Simulation summary

Task: estimate the RPBE ΔSCF on r2SCAN+rVV10 geometries result for a surface Ti atom (bonded to H and 8 Si, and to C of the adsorbate; level with the adsorbate-free surface's top heavy atom) beside reacted Pt(MeCp)Me3 (split into C3H9Pt (on Si and Ti) and C6H7 (on Ti)) on clean (001)-oriented C54 TiSi2 surface (at a coverage of 0.64/nm²) (remark: its lab check passed, but had no case like this; the thin slab distorts; the surface is metastable, as it has a lower form; other products may be lower).
Answer: core-level Ti 2p3/2 binding-energy shift (relative to the substrate's own line) 0.68 eV

Task: estimate the HSE06 hybrid DFT result for the (Si_i–B_Si) defect complex in Si (charge 0, spin 1/2, about Cs symmetry, nucleus: Si with 4 Si at 2.32 to 2.38 Å, 4.58 Å from the atom with the most spin) (remark: this charge is never the stable one).
Answer: net spin on the atom (in its Voronoi cell) 0.034 electrons, net p spin on the atom (in its PAW sphere) 0.007 electrons and net d spin on the atom (in its PAW sphere) 0.003 electrons

Task: estimate the HSE06 hybrid DFT result for an O vacancy holding one H in amorphous In-Ga-Zn oxide (In:Ga:Zn = 1:1:4) (remark: a learned potential made the glass; not checked against measurements; leaves out levels buried in the valence band; some of its traps are shallow in r2SCAN, and may ionise in a larger cell).
Answer: standard deviation over sites of the filled Kohn-Sham defect level (charge -1) 0.42 eV

Q: What does HSE06 + Boltzmann transport with a constant relaxation time give for 1T-Ta2CS2 (DFT-r2SCAN optimised crystal structure) (remark: the same calculation in r2SCAN missed its lab check on Hall coefficients for a constant mean free path; without dispersion, so weakly bound layers or chains may lie too far apart; the mean Hall coefficient's sign depends on the scattering that is assumed; so anisotropic that a polycrystal's value can lie far from the mean; numerically unsure, as it hardly conducts in one direction)?
A: The ordinary weak-field Hall coefficient at 295 K (negative if electron-like) (field along a) is 2.94 ×10⁻¹⁰ m³/C, the ordinary weak-field Hall coefficient at 295 K (negative if electron-like) (field along c) is -1.20 ×10⁻¹⁰ m³/C and the ordinary weak-field Hall coefficient at 295 K (negative if electron-like) (averaged over directions) is 1.56 ×10⁻¹⁰ m³/C.

Task: estimate the r2SCAN+rVV10 result for one NH3 molecule in amorphous Si4O5N2 (at one cell's lowest site, centred 2.41 Å from the nearest atom of the undisturbed glass, closest contact H to O 1.53 Å, at rest) (remark: a learned potential made the glass; bonds of the glass change).
Answer: harmonic wavenumber of the guest with the glass held still (highest mode) 3450 cm-1, harmonic wavenumber of the guest with the glass held still (2nd highest mode) 3230 cm-1, harmonic wavenumber of the guest with the glass held still (3rd highest mode) 2910 cm-1, harmonic wavenumber of the guest with the glass held still (4th highest mode) 1640 cm-1, harmonic wavenumber of the guest with the glass held still (5th highest mode) 1590 cm-1 and harmonic wavenumber of the guest with the glass held still (6th highest mode) 1420 cm-1

Task: estimate the PBEsol ΔSCF on r2SCAN geometries result for a Pt atom (bonded to 1 Si at 2.29 Å and 9 Pt at 2.69 to 3.01 Å; 0.3 Å outside the electrode's outer plane) in a stack of Pt(111)/a-SiO2/Pt(111) (remark: atoms' shifts narrowly missed their lab check; one small model of the interface; the stack has a lower, rebuilt form).
Answer: core-level Pt 4f binding-energy shift (relative to the mean line inside the electrode) 0.18 eV, initial-state part of the Pt 4f shift (relative to the mean line inside the electrode) -0.19 eV and final-state (screening) part of the Pt 4f shift (relative to the mean line inside the electrode) 0.37 eV

Task: estimate the harmonic transition-state theory on RPBE//rev-vdW-DF2 result for the reaction RuCp(CO)2* → RuCp(CO)* + CO* on Ru(10-15).
Answer: log10 of the forward rate constant in s⁻¹ (200 °C) 11.3, log10 of the forward rate constant in s⁻¹ (300 °C) 11.5, log10 of the forward rate constant in s⁻¹ (400 °C) 11.7 and log10 of the backward rate constant in s⁻¹ (300 °C, per site at unit coverages) 8.9

Q: What does HSE06 hybrid DFT give for F_O in alpha-Al2O3 [R-3c, no. 167] (charge 0, spin 1/2, about C2 symmetry, nucleus: O with 4 Al at 1.82 to 2.03 Å, 1.99 Å from the atom with the most spin, mean of 2 alike) (remark: this charge is never the stable one)?
A: The net p spin on the atom (in its PAW sphere) is 0.043 electrons.

Task: estimate the CCSD(T)//ωB97X-D3(BJ) result for dissociative electron capture by gaseous CoCl(CO) to give Co(CO) + Cl⁻ (remark: not checked against measurements).
Answer: thermochemical threshold energy at 0 K 1.12 eV

Q: What does rev-vdW-DF2 with HSE06 band edges give for In_Mg in tetragonal MgF2 (μi = μi(pure element) for every species) (remark: not checked against measurements)?
A: The formation energy with Fermi level in mid gap is 4.34 eV and the most stable charge with Fermi level in mid gap is 1 e.

Task: estimate the HISS result for V_B in cubic BAs [F-43m, no. 216] (net spin moment: 1 μB for charge -2, 0 μB for charge -3) (remark: such barriers missed their lab check, and real ones can be far lower).
Answer: classical capture barrier from the configuration-coordinate curves (electron capture at charge -2) 0.14 eV and Marcus capture barrier (electron capture at charge -2) 0.12 eV

Q: What does r2SCAN + one-dimensional multiphonon theory with HSE06 coupling give for Os on Si's site in alpha-quartz SiO2 [P3221] (net spin 3 μB at charge -1 and 2 μB at charge -2, in a metastable form at charge -1) (remark: the repulsion is overstated; depends on where the coupling is taken; such values missed their lab check badly, and real capture can be far faster)?
A: The direct multiphonon capture cross-section at 300 K (electron capture at charge -1) is 2.5e-20 cm².

Task: estimate the optB88-vdW//r2SCAN+rVV10 result for tetrakis(tert-butoxo)hafnium adsorbed on amorphous MoO3 with an OH density of 4.1 nm⁻², as a model of native Mo oxide (simulation cell cross-section 1.46 nm²) (remark: not checked against measurements; one patch of a glass that a learned potential made).
Answer: molecular adsorption energy (negative if bound) -1.49 eV

Task: estimate the LAK on r2SCAN geometries result for a Ga atom (bonded to 4 O; to 5 O without the defect; 3.81 Å from the defect) at interstitial H (charge +1; as a hydroxyl; nearest metals Ga at 2.3 Å, Zn at 2.6 Å, In at 2.8 Å, In at 2.9 Å and In at 3.0 Å) in amorphous InGaZnO4 (remark: such values missed their lab check; a learned potential made the glass; includes a lasting rearrangement of the glass).
Answer: quadrupole coupling C_Q of ⁷¹Ga 26.0 MHz

Task: estimate the harmonic transition-state theory on RPBE//rev-vdW-DF2 result for the reaction CH3NH2* → CH2NH2* + H* on W(110).
Answer: log10 of the forward rate constant in s⁻¹ (200 °C) 4.1, log10 of the forward rate constant in s⁻¹ (300 °C) 5.5, log10 of the forward rate constant in s⁻¹ (400 °C) 6.5, log10 of the backward rate constant in s⁻¹ (300 °C, per site at unit coverages) 2.0 and log10 of the reaction probability per collision from the gas (300 °C) -5.1

Task: estimate the r2SCAN-D4//ωB97X-D3(BJ) result for the gas-phase dissociative electron attachment e⁻ + AsH2(OiPr) → AsH2⁻ + OiPr (remark: not checked against measurements).
Answer: thermochemical threshold energy at 0 K 1.47 eV

Q: What does PBE0-D3(BJ) give for the gas-phase reaction CH3CH2NHCH3 → CH3NHCH2 + CH3?
A: The reaction enthalpy at 298 K is 331.3 kJ/mol and the reaction entropy at 298 K and 1 bar is 170 J/(mol K).

Task: estimate the ωB97X-D3(BJ) result for gaseous CoClBr (name: bromochlorocobalt).
Answer: zero-point energy 0.055 eV

Q: What does HSE06 on r2SCAN geometries give for an O atom (bonded to 1 In and 2 Zn; 3.44 Å from the defect) at interstitial H (charge -1; as H on metal; nearest metals Ga at 1.8 Å, In at 1.8 Å, Zn at 2.5 Å, In at 2.8 Å and Ga at 2.8 Å) in a-InGaZnO (In:Ga:Zn = 4:2:3) (remark: such values missed their lab check; a learned potential made the glass; usually not the lowest form at this charge)?
A: The quadrupole coupling C_Q of ¹⁷O is 4.76 MHz.

Q: What does r2SCAN+rVV10 give for the etch step *MoO2 + *F → MoO2F(g) (the Mo is an adatom, and takes F from the terrace) on Mo(110) with its terrace covered by 3.6 F per nm² (1.12 nm^2 surface supercell) (remark: not checked against measurements; a higher saddle may lie on the way; the open-shell product is less sure)?
A: The overall barrier (largest rise from any state to a later one, desorption included) is 5.67 eV.

Q: What does r2SCAN+rVV10 give for the etch step (*Ge)2(*SiH)GeH + H2O2(g) → (*Ge)(*SiH)GeH(OH) + *Ge(OH) (H2O2 breaking the Ge-Ge back bond) on Si0.5Ge0.5(100)-(2×1), with one H on each dimer atom (1.22 nm^2 surface supercell) (remark: not checked against measurements; one random arrangement of the alloy; other bonds change too)?
A: The reaction energy (from the separated reactants to the product) is -2.81 eV.

Q: What does HSE06 hybrid DFT give for tetragonal (P42/nmc) Hf0.25Zr0.75O2 doped with 3.12 at.% Ge (cation basis) (fully relaxed Zr24Hf7GeO64 supercell, one special quasi-random structure) (remark: not checked against measurements)?
A: The theoretical band gap (counting any defect levels) is 5.84 eV.

Task: estimate the HSE06-D3(BJ)//r2SCAN+rVV10 result for the reaction [CHO2]* + HfCl4 → Cl* + [CHO2]HfCl3 at a full inhibitor layer of HCOOH (bound by HCOOH + NH2* → CHO2* + NH3; 4.3 per nm²), less one molecule per cell, on amorphous Si3N4 with 4.3 NH2 and 4.3 NH per nm² (1.16 nm² cell) (remark: not checked against measurements; an unconfirmed saddle; its edge-sharing tetrahedra may be unusually reactive; one patch of a glass that a learned potential made; the slab has a lower form).
Answer: transition-state energy (relative to the separated reactants) -0.31 eV and activation barrier (from the adsorbed state) 1.23 eV

Task: estimate the HSE06 on r2SCAN geometries result for an In atom (neighbours O at 2.09, 2.14, 2.16, 2.17, 2.25 and 2.30 Å; nearest metal Zn at 2.91 Å; 4.92 Å from the defect) at an O vacancy (charge +1; the missing O was bonded to 2 In and 1 Ga; nearest metals In at 2.0 Å, In at 2.1 Å, Ga at 2.8 Å, Zn at 3.7 Å and Ga at 3.8 Å) in amorphous In-Ga-Zn oxide (In:Ga:Zn = 2:1:1) (remark: not checked against measurements; a learned potential made the glass; this method's Ga and In couplings were 30 to 70% too small in two measured radicals; the isotropic part lacks core polarization; this form is never the stable one in HSE06).
Answer: isotropic ¹¹⁵In hyperfine coupling 20.6 MHz, principal ¹¹⁵In hyperfine value (smallest in size) 19.6 MHz, principal ¹¹⁵In hyperfine value (middle in size) 19.8 MHz and principal ¹¹⁵In hyperfine value (largest in size) 22.4 MHz